Computed values

Formula, Space group, Case, Theory, Remark, Result
(0001)-oriented rhombohedral RhIr2Sc4 surface, #166, 7.3-Å-thick slab, r²SCAN, -, mean nearest-neighbour distance 2.722 Å; film thickness (nucleus to nucleus) 5.436 Å; smallest interatomic separation 2.718 Å
inverse trirutile WCr2O6, #136, "point defect V_Cr×, 36-site supercell, all Δμ = 0 relative to the elemental phases", r²SCAN-L, not the ground state; doubtful: it includes the strain energy of another functional's geometry, formation enthalpy 5.6 eV
monoclinic TaCaSrBaO6, #8, -, r²SCAN, -, ρ_calc 6.022 g cm⁻³; mean nearest-neighbour distance 2.138 Å; lattice parameter along the a axis 10.27 Å; cell parameter along the b axis 5.933 Å; unit cell dimension c 5.997 Å; lattice parameter β (conventional cell) 125.1 degrees
PtB, I4/mmm, "(100) surface, 5.7 Å film", GGA-PBEsol, -, work function φ 5.1 eV
hexagonal SrAs, #187, "point defect V_Sr× (site 2 of 2), supercell of 32 atoms", HSE, -, theoretical widest band gap in the vicinity of the Fermi level 0.560 eV; theoretical energy gap between occupied and unoccupied states 0.000 eV
cubic Au7Pd, #225, "point defect Ni_Pd, sublattice concentration 1/4", LDA, -, density of electronic states g(E) within roughly 0.4 eV on either side of the Fermi level 0.358 states/eV per atom
Ni3Co2As2, -, "(010) film, film thickness ~11 Å, plane indexed on the ordered lattice, Mn replacing the outermost Co atoms", HSE, "doubtful: the cells may be in different spin or electronic states, so their differences needn't come from the stated change", work function φ 3.6 eV
Ga2AuPdCa, -, "(100) film, film thickness ~8 Å, plane indexed on the ordered lattice, Ag replacing the outermost Au atoms", GGA-PBEsol, -, density of electronic states g(E) within roughly 0.2 eV on either side of the Fermi level 0.638 states/eV per atom
CuInGa4Se8, P-42m, "As substituting for Se (next to 1 Cu and 2 Ga), 1 in 16", HSE, -, theoretical widest band gap in the vicinity of the Fermi level 0.603 eV; theoretical energy gap between occupied and unoccupied states 0.000 eV
orthorhombic GaInCu6Au8, #65, -, r²SCAN, -, average volume per atom 15 Å3/atom
Sn3S4Se2, -, sheet, PBEsol+D3(BJ), -, ionization potential 6.2 eV
tetragonal GaPd2MgSr, #119, -, GGA-PBEsol, -, average volume per atom 20 Å3/atom
HgZn5Te6, R3, "Sb substituting for Te (site 2 of 4), 1 in 12", PBEsol+D3, doubtful, theoretical widest band gap in the vicinity of the Fermi level 0.895 eV
(100)-oriented orthorhombic AuSrP surface, #36, 12.0-Å-thick slab, LDA, doubtful: it includes the strain energy of another functional's geometry, surface energy γ 0.6 J/m^2
YSiO, R-3m, "neutral Si vacancy, 24-atom cell", LDA, -, net spin magnetisation per cell 0.000 μB; largest atomic spin magnetic moment 0.000 μB
(100)-oriented tetragonal Ga2Nb2Hf surface, #127, 17.5-Å-thick slab, GGA-PBEsol, -, surface energy γ 2.7 J/m^2
(100)-oriented tetragonal FeCuSb surface, #129, 3.8-Å-thick slab, GGA-PBEsol, -, magnetization M 0.8 μ_B/atom
orthorhombic Mn2Mg2TeSe3, #42, -, GGA-PBEsol, not the ground state, heat of formation -0.6 eV/atom
(11-20)-oriented hexagonal PdSrSb surface, #187, 6.8-Å-thick slab, HSE, doubtful: it includes the strain energy of another functional's geometry, surface energy γ 0.9 J/m^2
WRu2Al, Fm-3m, -, HSE, -, density of electronic states g(E) within roughly 0.4 eV on either side of the Fermi level 0.888 states/eV per atom
CuNiC4N4, -, "point defect C_N× in a sheet, supercell of 20 atoms", MS-B86bl, -, EA 5.6 eV
orthorhombic GaInAsSb, #17, -, mBEEF, -, theoretical energy gap between occupied and unoccupied states 0.000 eV
(100)-oriented monoclinic PtRu6 surface, #12, 4.4-Å-thick slab, vdW-DF, -, work function φ 4.4 eV
monoclinic HfLa2CaO6, #14, -, BEEF-vdW, -, theoretical energy band gap 4.3 eV
(100)-oriented orthorhombic W4TaTi3 surface, #35, 7.9-Å-thick slab, GGA-PBEsol, -, work function φ 3.9 eV
tetragonal Al4GaBa2Si3, #115, "point defect Ba_Ga×, 40-site supercell, all Δμ = 0 relative to the elemental phases", GGA-PBEsol, doubtful, formation enthalpy 3.2 eV
trigonal TlAgGeF6, #149, -, r²SCAN, -, heat of formation -2.2 eV/atom
(100)-oriented orthorhombic Al2Au3 surface, #62, 11.9-Å-thick slab, HSEsol, -, theoretical energy band gap 0.0 eV
(11-20)-oriented trigonal Zn2Hg2S3Te surface, #156, 6.1-Å-thick slab, r²SCAN, -, mean nearest-neighbour distance 2.395 Å; film thickness (nucleus to nucleus) 5.198 Å; smallest interatomic separation 2.260 Å
(110)-oriented tetragonal Mg3BN3 surface, #123, 8.7-Å-thick slab, GGA-PBEsol, -, EA 3.3 eV
(110)-oriented tetragonal Pt2CoFe2Mn surface, #99, 5.6-Å-thick slab, LDA, -, density of electronic states g(E) within roughly 0.2 eV on either side of the Fermi level 1.391 states/eV per atom; spin polarization around the Fermi energy -21.91 %; largest atomic spin magnetic moment 3.548 μB
A15 IrTi3, -, "point defect Zn_Ir, sublattice concentration 1/8", GGA-PBEsol, -, density of electronic states g(E) within roughly 0.4 eV on either side of the Fermi level 1.287 states/eV per atom